monoclinic (P21/c) Hf0.5Zr0.5O2 with Sc on 6.25% of the cation sites and compensating vacancies on 1.56% of the O sites, clamped to the polar phase's (001) plane at -1% biaxial strain, in its own lowest orientation, one quasi-random Hf15Zr15Sc2O63 cell by r2SCAN+rVV10 => effective number of nearest neighbors of Sc 6.2, average first-shell bond length of Sc 2.118 Å, effective number of nearest neighbors of Hf 6.6, average first-shell bond length of Hf 2.114 Å, effective number of nearest neighbors of Zr 6.6, average first-shell bond length of Zr 2.127 Å